At the optB86b-vdW level, PtPdLiGa (No. 99) shows a density of states within about 0.2 eV of the Fermi energy of 0.289 states/eV per atom and an avg. Fermi velocity vF of 6.762 10⁵ m/s. According to DFT-r2SCAN, V6PdGa (No. 200) has a density of states within about 0.2 eV of the Fermi energy of 1.257 states/eV per atom, a degree of spin polarisation around EF of 29.00 % and a largest local magnetic moment (spin contribution) of 0.306 Bohr magnetons. According to rSCAN, Mo2GaC MAX phase (No. 194) (-1.6% uniaxial strain along [0001]) has a density of states within about 0.2 eV of the Fermi energy of 0.548 states/eV per atom. At the DFT-r2SCAN level, MnRhCoGe (No. 216) shows a density of states within about 0.2 eV of the Fermi energy of 0.267 states/eV per atom, an avg. Fermi velocity vF of 6.577 10⁵ m/s, a degree of spin polarisation around EF of 71.83 %, a Hill shear modulus of 80.56 GPa, a modulus of elasticity (Hill average) of 212.6 GPa and an elastic stiffness constant C11 of 265.2 GPa. At the DFT-PBEsol level, FeAg2CuO4 (No. 10) (+4.5% shear strain between [010] and [001]) shows a density of states within about 0.2 eV of the Fermi energy of 0.489 states/eV per atom, a degree of spin polarisation around EF of -52.50 %, a largest local magnetic moment (spin contribution) of 1.473 Bohr magnetons, an E_strained − E_unstrained of 1.634 meV/atom and a shear component of the stress tensor of 0.988 GPa. According to DFT-HSE06, CaLaPd2As2 (No. 164) has a density of states within about 0.2 eV of the Fermi energy of 0.197 states/eV per atom. At the WC level, V2CrSi6 (No. 21) shows a density of states within about 0.2 eV of the Fermi energy of 0.572 states/eV per atom. At the r2SCAN+D3(BJ) level, InGeP (No. 156) shows a density of states within about 0.2 eV of the Fermi energy of 0.290 states/eV per atom and an avg. Fermi velocity vF of 10.04 10⁵ m/s. At the DFT-r2SCAN level, Ag2CuAl2 (I4/mmm) (on the lattice of Ag2CuIn2) shows a density of states within about 0.2 eV of the Fermi energy of 0.339 states/eV per atom. According to DFT-r2SCAN, Ca2TiRh3 (No. 166) (+3.6% biaxial strain in the (11-20) plane) has a density of states within about 0.2 eV of the Fermi energy of 0.844 states/eV per atom, an E_strained − E_unstrained of 26.81 meV/atom and an average in-plane stress (tensile positive) of 6.390 GPa. According to vdW-DF2, PdNiInSn (P4mm) (-3.6% uniaxial strain along [001], other dimensions held) has a density of states within about 0.2 eV of the Fermi energy of 0.445 states/eV per atom and an avg. Fermi velocity vF of 6.405 10⁵ m/s. At the DFT (LDA) level, Mo2VSi2 (No. 127) shows a density of states within about 0.2 eV of the Fermi energy of 0.846 states/eV per atom. At the DFT-PBEsol level, Zr3PbO (Cmcm) shows a density of states within about 0.2 eV of the Fermi energy of 0.751 states/eV per atom. At the DFT-r2SCAN level, Ti2Pt3Ni3 (Pmmm) (+0.5% uniaxial strain along [010]) (remark: doubtful: the average over energy may be far from the value at the Fermi level itself, and can even change the other way) shows a density of states within about 0.2 eV of the Fermi energy of 0.296 states/eV per atom. According to WC, SrRuO3 (No. 186) (at 20 GPa) has a density of states within about 0.2 eV of the Fermi energy of 0.663 states/eV per atom. According to HSE12s, Pt (No. 166) has a density of states within about 0.2 eV of the Fermi energy of 1.084 states/eV per atom and an avg. Fermi velocity vF of 5.891 10⁵ m/s. At the DFT-PBEsol level, MoCoSi (No. 129) shows a density of states within about 0.2 eV of the Fermi energy of 0.678 states/eV per atom, a Hill shear modulus of 123.5 GPa, a modulus of elasticity (Hill average) of 319.3 GPa, an energy relative to the Pnma phase of 83.74 meV/atom, a VRH Poisson's ratio of 0.292 and a longitudinal sound velocity vl (polycrystalline) of 7.182 km s⁻¹. According to DFT (LDA), ZrV2C (No. 63) (+2.4% biaxial strain in the (010) plane) has a density of states within about 0.2 eV of the Fermi energy of 0.821 states/eV per atom. At the r2SCAN+D4 level, XeF2 (No. 225) (remark: doubtful: a missing or small moment may come from starting with too little spin, or none) shows a density of states within about 0.2 eV of the Fermi energy of 2.133 states/eV per atom, an avg. Fermi velocity vF of 1.648 10⁵ m/s and an energy relative to the I4/mmm phase of 891.1 meV/atom. According to DFT-r2SCAN, Mn2Mo3Pt2Ni3 (No. 123) (-1% biaxial strain in the (110) plane) (remark: doubtful) has a density of states within about 0.2 eV of the Fermi energy of 0.727 states/eV per atom, a degree of spin polarisation around EF of -3.27 %, a largest local magnetic moment (spin contribution) of 3.892 Bohr magnetons and an average in-plane stress (tensile positive) of -2.914 GPa. At the DFT (LDA) level, TaPtTe4 (P2/m) shows a density of states within about 0.2 eV of the Fermi energy of 0.645 states/eV per atom. According to rVV10, W2VSe4Te2 (No. 156) (-1% biaxial strain in the (0001) plane) has a density of states within about 0.2 eV of the Fermi energy of 0.239 states/eV per atom, a largest local magnetic moment (spin contribution) of 0.816 Bohr magnetons, an E_strained − E_unstrained of 2.160 meV/atom and an average in-plane stress (tensile positive) of -1.569 GPa. At the vdW-DF-cx level, PtIn3 (I4/mmm) shows a density of states within about 0.2 eV of the Fermi energy of 0.436 states/eV per atom and an avg. Fermi velocity vF of 8.995 10⁵ m/s. At the r2SCAN-L level, Au5Si3 (No. 123) shows a density of states within about 0.2 eV of the Fermi energy of 0.297 states/eV per atom. According to MS2, Ti4B3C (Pm-3m) has a density of states within about 0.2 eV of the Fermi energy of 0.497 states/eV per atom. According to r2SCAN+rVV10, GeNS3 (No. 148) (on the lattice of SnNS3) (remark: doubtful) has a density of states within about 0.2 eV of the Fermi energy of 0.246 states/eV per atom. According to DFT-PBEsol, Ti6InGaN2 (No. 123) (remark: doubtful: the average over energy may be far from the value at the Fermi level itself, and can even change the other way) has a density of states within about 0.2 eV of the Fermi energy of 0.964 states/eV per atom. At the AM05 level, VRh2 (I4/mmm) shows a density of states within about 0.2 eV of the Fermi energy of 1.165 states/eV per atom and an avg. Fermi velocity vF of 4.002 10⁵ m/s. At the r2SCAN+rVV10 level, YAuPb (No. 194) shows a density of states within about 0.2 eV of the Fermi energy of 0.560 states/eV per atom. At the AM05 level, PtPdSi2 (No. 11) shows a density of states within about 0.2 eV of the Fermi energy of 0.244 states/eV per atom. At the DFT-PBEsol level, Sr2InBi5 (No. 65) (+2.25% shear strain between [100] and [010]) shows a density of states within about 0.2 eV of the Fermi energy of 0.647 states/eV per atom, an E_strained − E_unstrained of 1.342 meV/atom and a shear component of the stress tensor of 0.620 GPa. At the r2SCAN+rVV10 level, Ti2BiSb3 (No. 42) (-0.5% biaxial strain in the (001) plane) shows a density of states within about 0.2 eV of the Fermi energy of 0.315 states/eV per atom.